We ran the Bethe-Salpeter equation for an X-ray absorption spectrum (on r²SCAN's bands) on (NO)(PF₆) (nitrosonium hexafluorophosphate) in R3 and found that its σ_abs at the first O K-edge XAS peak (BSE) is 10.57 Mb.

When V₃(O₂)F₁₃ in P2₁/m (element: O) is calculated with the Bethe-Salpeter equation for an X-ray absorption spectrum (on r²SCAN's bands), the σ_abs at the first O K-edge XAS peak (BSE) is 2.62 Mb.

When carbon dioxide phase I is calculated with the Bethe-Salpeter equation for an X-ray absorption spectrum (on r²SCAN's bands), the σ_abs at the first O K-edge XAS peak (BSE) is 6.13 Mb.

When Ga2OCl4 in P-1 (element: O) is calculated with the Bethe-Salpeter equation for an X-ray absorption spectrum (on r²SCAN's bands), the σ_abs at the first O K-edge XAS peak (BSE) is 3.16 Mb.

We ran the Bethe-Salpeter equation for an X-ray absorption spectrum (on r²SCAN's bands) on (OF2)(SF6) in Cm and found that its σ_abs at the first O K-edge XAS peak (BSE) is 10.35 Mb.

We ran the Bethe-Salpeter equation for an X-ray absorption spectrum (on r²SCAN's bands) on (NO)(AsF6) in P1 and found that its σ_abs at the first O K-edge XAS peak (BSE) is 9.93 Mb.

We ran the Bethe-Salpeter equation for an X-ray absorption spectrum (on r²SCAN's bands) on Ga₃OCl₅ in P2₁/c and found that its σ_abs at the first O K-edge XAS peak (BSE) is 3.07 Mb.

When Cu(CO2)(BF4) in C2 is calculated with the Bethe-Salpeter equation for an X-ray absorption spectrum (on r²SCAN's bands), the σ_abs at the first O K-edge XAS peak (BSE) is 5.90 Mb.

We ran the Bethe-Salpeter equation for an X-ray absorption spectrum (on r²SCAN's bands) on Sr₈Bi₄OF₂ in I4/mmm and found that its σ_abs at the first O K-edge XAS peak (BSE) is 2.58 Mb.

When Cs₃(P₂O₂F₁₀)(PF₆) in P1̄ is calculated with the Bethe-Salpeter equation for an X-ray absorption spectrum (on r²SCAN's bands), the σ_abs at the first O K-edge XAS peak (BSE) is 5.62 Mb.

When SbNOF₆ in P1 is calculated with the Bethe-Salpeter equation for an X-ray absorption spectrum (on r²SCAN's bands), the σ_abs at the first O K-edge XAS peak (BSE) is 9.67 Mb.

When Si₂P₂O in P3̄m1 is calculated with the Bethe-Salpeter equation for an X-ray absorption spectrum (on r²SCAN's bands), the σ_abs at the first O K-edge XAS peak (BSE) is 1.89 Mb.

We ran the Bethe-Salpeter equation for an X-ray absorption spectrum (on r²SCAN's bands) on (NO)(BF₄) (nitrosonium tetrafluoroborate) in Pnma and found that its σ_abs at the first O K-edge XAS peak (BSE) is 10.04 Mb.

When Ca2Hf2OF12 in Cm (element: O) is calculated with the Bethe-Salpeter equation for an X-ray absorption spectrum (on r²SCAN's bands), the σ_abs at the first O K-edge XAS peak (BSE) is 7.75 Mb.

When V(O2)F3 in Cmcm is calculated with the Bethe-Salpeter equation for an X-ray absorption spectrum (on r²SCAN's bands), the σ_abs at the first O K-edge XAS peak (BSE) is 2.70 Mb.

When Ag₂NOF₇ in P1 is calculated with the Bethe-Salpeter equation for an X-ray absorption spectrum (on r²SCAN's bands), the σ_abs at the first O K-edge XAS peak (BSE) is 8.83 Mb.

When Cs(OF₂)(PF₆) in P1̄ is calculated with the Bethe-Salpeter equation for an X-ray absorption spectrum (on r²SCAN's bands), the σ_abs at the first O K-edge XAS peak (BSE) is 10.93 Mb.

We ran the Bethe-Salpeter equation for an X-ray absorption spectrum (on r²SCAN's bands) on NaCuO₂ (sodium cuprate(III)) in C2/m and found that its σ_abs at the first O K-edge XAS peak (BSE) is 2.96 Mb.

We ran the Bethe-Salpeter equation for an X-ray absorption spectrum (on r²SCAN's bands) on Föppl-structure lithium peroxide and found that its σ_abs at the first O K-edge XAS peak (BSE) is 5.69 Mb.

When Na₂Ca(O₂)₂ in Immm is calculated with the Bethe-Salpeter equation for an X-ray absorption spectrum (on r²SCAN's bands), the σ_abs at the first O K-edge XAS peak (BSE) is 5.45 Mb.

We ran the Bethe-Salpeter equation for an X-ray absorption spectrum (on r²SCAN's bands) on CuNOF₄ in P1̄ and found that its σ_abs at the first O K-edge XAS peak (BSE) is 9.41 Mb.

We ran the Bethe-Salpeter equation for an X-ray absorption spectrum (on r²SCAN's bands) on Ca₂(O₂)F₂ in P6₃/mmc and found that its σ_abs at the first O K-edge XAS peak (BSE) is 5.54 Mb.

We ran the Bethe-Salpeter equation for an X-ray absorption spectrum (on r²SCAN's bands) on (NO2)W2F13 in P-1 and found that its σ_abs at the first O K-edge XAS peak (BSE) is 7.70 Mb.

When Ca₄(O₂)F₆ in P6₃/mmc is calculated with the Bethe-Salpeter equation for an X-ray absorption spectrum (on r²SCAN's bands), the σ_abs at the first O K-edge XAS peak (BSE) is 5.58 Mb.